Computed values

compound & space group & case & method & remark & result & experiment \\
\hline
MgIrZn2(100) surface & I-4m2, #119 & 3.8-Å-thick slab & LDA & doubtful: it includes the strain energy of another functional's geometry & surface formation energy 1.61 J/m2 & - \\
Y2NiZn & P4/mmm & (110) surface, 9.7 Å film & HSE06 & doubtful: it includes the strain energy of another functional's geometry & surface formation energy 1.12 J/m2 & - \\
ZrTi3Fe4H4 & Fmm2, #42 & - & r2SCAN & doubtful: the cells may be in different spin or electronic states, so their differences needn't come from the stated change & calculated density 6.562 g/cm^3 & - \\
ZrMoGe(001) surface & Pnma, #62 & 12.4-Å-thick slab & HSE12s & doubtful: it includes the strain energy of another functional's geometry & surface formation energy 2.48 J/m2 & - \\
Ti4O & Pmmm, #47 & Va_Ti^{0} defect (site 2 of 6), 30-atom supercell, Ti-rich conditions & LDA & doubtful: it includes the strain energy of another functional's geometry & energy of formation 3.76 eV & - \\
SrBiO3 & - & thin (11-20)-oriented layer, ca. 12 Å thick, in the ordered crystal's own setting & PBEsol & - & calculated Eg (direct) 1.236 eV & - \\
Ag4Si2TeSe5 & Cm, #8 & - & r2SCAN & - & ΔHf -0.27 eV atom⁻¹ & - \\
InAlCl6 & - & Se_Cl defect in a sheet, 1 out of 24 & TM & doubtful & electron affinity (EA) 6.19 eV & - \\
LaAlPbGe & P3m1, #156 & - & LDA & - & calculated bandgap 0.00 eV & - \\
Pd2Ge & I4/mmm & neutral Pd vacancy, 24-atom cell, Pd-rich & LDA & doubtful: it includes the strain energy of another functional's geometry & energy of formation 1.69 eV & - \\
orthorhombic BaSi2 & Pnma & Au substituting for Si (site 1 of 3), 1 in 32 & HSE06 & - & cell length a 8.946 Å; b 6.757 Å; unit cell dimension c 11.59 Å; relative change in mean atomic volume 0.194 % & - \\
quicklime(0001) surface & P6_3/mmc, #194 & 9.5-Å-thick slab & r2SCAN & - & electron affinity (EA) 1.01 eV & CaO (Fm-3m): electron affinity 1 eV \\
Fe4Pt2Pd2Ni(100) surface & C2/m, #12 & 10.7-Å-thick slab & r2SCAN & - & vacuum work function 4.42 eV & - \\
bismuth selenoiodide & P2_1/m, #11 & - & PBEsol+D3(BJ) & - & reciprocal of the direction-averaged inverse hole effective mass 1.626 m_0 & - \\
SrPtZn(11-20) surface & P-6m2, #187 & 4.3-Å-thick slab & PBEsol & doubtful & N(E) within ~0.2 eV of EF 0.380 states/eV per atom & - \\
bismuth niobate & C2/c, #15 & - & PBEsol & - & electron effective mass m* 1.12 m_0 & - \\
half-Heusler HfPtPb(110) surface & F-43m, #216 & 9.1-Å-thick slab & vdW-DF-C09 & - & vacuum work function 4.01 eV & - \\
VMoN2 & P-6m2 & (11-20) surface, 4.2 Å film & EV93 & - & N(E) within ~0.2 eV of EF 0.778 states/eV per atom & - \\
YZnNiGe2 & I-4m2 & Zr substituting for Y, 1 in 5 & optB88-vdW & - & N(E) within ~0.4 eV of EF 0.261 states/eV per atom & - \\
BaCrS3(10-10) surface & P6_3/mmc, #194 & 17.1-Å-thick slab & r2SCAN & - & vacuum work function 4.32 eV & - \\
Fe4Co3(100) surface & I4/mmm, #139 & 5.6-Å-thick slab & PBEsol & - & calculated bandgap 0.00 eV & - \\
Sn5Si7 & Pmm2, #25 & Co_Si defect (site 3 of 7), 1 out of 14 & r2SCAN & - & cell length a 4.075 Å; b 4.194 Å; unit cell dimension c 17.77 Å; ⟨d⟩ from the doped site to its 4 NNs 2.366 Å; relative change in mean atomic volume -1.812 % & - \\
In3Al5N6P2 & P3m1 & Zn substituting for Al (site 2 of 5), 1 in 15 & PBEsol & - & N(E) within ~0.4 eV of EF 0.081 states/eV per atom & - \\
Ag6InAl & P4/mmm, #123 & Cd_Ag defect (next to 8 Ag, 2 Al and 2 In), 1 out of 24 & HSE06 & - & N(E) within ~0.4 eV of EF 0.252 states/eV per atom & - \\
BaCa3Ir & R-3m, #166 & K_Ba defect, 1 out of 7 & r2SCAN & - & N(E) within ~0.4 eV of EF 0.700 states/eV per atom & - \\
V2GeO6(100) surface & C2/m, #12 & 6.9-Å-thick slab & r2SCAN & - & mean nearest-neighbour (NN) spacing 1.827 Å; slab thickness between the outermost nuclei 6.317 Å; minimum atomic pair distance r_min 1.808 Å & - \\
UPdGa & P-62m, #189 & Zn_Pd defect (next to 6 Ga and 3 U), dopant: Zn, 16.7% & r2SCAN & - & N(E) within ~0.4 eV of EF 0.941 states/eV per atom; degree of spin polarisation around EF 55.99 %; total spin moment per cell 15.99 Bohr magnetons; largest atomic spin magnetic moment 2.386 Bohr magnetons & - \\
titanium dichloride & R3m, #160 & atomically thin sheet, 1-layer & rVV10 & - & VBM depth below vacuum 4.46 eV & - \\
W5Mo3 & Pmm2, #25 & W_Mo^{0} defect (next to 4 Mo and 4 W), 32-site supercell & OFR2 & - & N(E) within ~0.4 eV of EF 0.519 states/eV per atom & - \\
Cs2HgTe2 & Ibam & - & HSE06 & - & volume per atom 47.0 Å^3/atom & - \\
In2Ga3P4As & Cm, #8 & Va_Ga^{0} defect (site 2 of 3), supercell size: 30 atoms, reference: pure elements & PBEsol & doubtful & energy of formation 4.07 eV & - \\
Ti4RuAlN2 & P-6m2 & (11-20) surface, 5.9 Å film & HSE06 & - & N(E) within ~0.2 eV of EF 0.386 states/eV per atom & - \\